compound; space group; case; experimental value; method; result
Mn2Rh; Cmcm, no. 63; -; -; r²SCAN; mean atomic volume 14.0 Å^3/atom
YSc3O6; Ia-3, no. 206; -; -; r²SCAN; bulk modulus 175 GPa
PtAgBi2(02-21) surface; P-3m1, no. 164; -; -; r²SCAN+rVV10; specific surface energy 0.85 J m-2
PdAsS; P213, no. 198; -; -; r²SCAN; "volumetric mass density 6.59 g/cm^3; formation energy ΔEcp relative to the most competing phases -50 meV per atom; cohesive energy 3.72 eV/atom; electronic density of states at the Fermi level N(EF) 0.48 per eV per atom"
ZnTiNb2O8; P2; -; -; r²SCAN+rVV10; "rigidity modulus 69 GPa; Young's modulus 185 GPa"
zinc-blende ZnS; F-43m; -; formation enthalpy -206 kJ/mol, or -1.068 eV/atom (sphalerite, 298 K); r²SCAN+rVV10; formation energy per atom -0.98 eV/atom
Ho2Fe3Al; R-3m; (02-21) surface; -; r²SCAN; workfunction 3.52 eV
Ca4Ni2RhC5; C2/m, no. 12; -; -; r²SCAN; mean atomic volume 16.0 Å^3/atom